diffusion of the pair of substitutional Ag and a vacancy on Ru sites in bulk CsCl-type RuAl | r²SCAN (remark: not checked against measurements) | migration energy barrier 2.26 eV
diffusion of the pair of substitutional S and a vacancy on Co sites along the Σ5 (310)[001] symmetric tilt grain boundary in fluorite CoSi2 | r²SCAN (remark: not checked against measurements; the defect's lowest form includes an antisite, and might come apart; a path might leave an antisite behind; a lower path may exist) | migration barrier along [1-30] 4.56 eV
diffusion of the pair of substitutional S and a vacancy on Si sites along the (113) twin boundary in C54 TiSi2, with a the shortest axis and c the longest | r²SCAN (remark: not checked against measurements) | migration barrier along [1-10] 1.34 eV | Em (in-plane, ⊥ [1-10]) 1.51 eV | lowest-direction migration energy relative to bulk 0.44 eV | migration barrier in the easiest direction minus the bulk's, plus the segregation energy -1.40 eV
Mo3Si in Pm-3n, Os diffusing interstitially | r²SCAN (remark: not checked against measurements; a lower, disordered structure isn't counted) | migration barrier in all three dimensions 1.17 eV | dissolution energy of Os at the rate-limiting saddle point (reference: bulk osmium) 8.25 eV | E_int − E_min, with E_int for the true interstitial and E_min for the lowest-energy form, on a host site 0.13 eV | diffusion barrier between interstitial sites, excluding paths that rest on a host atom's site 1.17 eV
zinc-blende ZnS, Mn diffusing interstitially, path: the lowest for long-range travel, charge +2 | r²SCAN (remark: not checked against measurements) | Em 0.82 eV | migration volume (positive if pressure raises the barrier) 1.7 Å³ | dE_m/dε for in-plane biaxial strain, (001) plane (ε > 0 in tension) -7 meV/% | lower limit over orientations of the slope of hopping barrier versus tensile strain, uniaxial loading along [110] -15 meV/% | maximum strain derivative of the migration barrier over orientations, uniaxial stress along [110] (tensile strain positive) 8 meV/%
HfB2 in P6/mmm, vacancy-mediated migration of Cr, substitutional on the Hf site, paired with V_Hf | RPBE on r2SCAN geometries (remark: not checked against measurements; activation energies built on it missed their lab check) | Em in the (001) plane 5.38 eV | upper bound on the 3D migration barrier 8.31 eV | highest saddle-point energy for solute jumps, relative to the most stable solute–vacancy pair 3.47 eV
MoC in P-6m2, Os migration by the vacancy mechanism, on Mo's site, paired with a vacancy of Mo | RPBE on r2SCAN geometries (remark: not checked against measurements; activation energies built on it missed their lab check) | migration energy along [001] 3.30 eV | upper bound on the 3D migration barrier 4.02 eV | highest saddle-point energy for solute jumps, relative to the most stable solute–vacancy pair 2.57 eV
Nb4N3 in I4/mmm, In migration by the interstitial mechanism | r²SCAN (remark: not checked against measurements) | Em in the (001) plane 2.96 eV | upper bound on the 3D migration barrier 3.76 eV | dissolution energy of In at the rate-limiting saddle point (reference: bulk indium) 10.71 eV
diffusion of the pair of substitutional Mg and a vacancy on Si sites along the (114)[1-10] symmetric tilt grain boundary in C11b WSi2 | RPBE (remark: not checked against measurements) | migration barrier along [1-10] 2.44 eV | migration barrier along [22-1] 4.21 eV | lowest-direction migration energy relative to bulk 1.67 eV
Cu in Fm-3m, vacancy-mediated migration of La, substitutional on the Cu site, paired with V_Cu | optB86b-vdW on r2SCAN geometries (remark: not checked against measurements) | migration barrier in all three dimensions 1.20 eV | highest saddle-point energy for solute jumps, relative to the most stable solute–vacancy pair 1.20 eV | solute–vacancy binding enthalpy at 0 K (positive when the pair is bound) 1.25 eV
diffusion of the pair of substitutional S and a vacancy on Si sites along the (211) twin boundary in C11b MoSi2 | RPBE (remark: not checked against measurements) | migration barrier along [1-20] 1.62 eV | migration barrier along [21-5] 1.83 eV | lowest-direction migration energy relative to bulk 0.58 eV
diffusion of the interstitial B along the coincidence interface of NiAl(110) with O-terminated α-quartz SiO2(0001), domain-matched at 15:8 surface unit cells, 30° twist, SiO2 carrying strains of 2.9% and 0.8% | RPBE (remark: the same calculation in r2SCAN missed its lab check; an idealized interface; a path might leave an antisite behind; some host atoms leave their sites in the lowest form) | migration barrier along [001] 1.74 eV | migration barrier along [1-10] 1.74 eV | lowest-direction migration energy relative to bulk 1.57 eV | migration barrier in the easiest direction minus the bulk's, plus the segregation energy -1.61 eV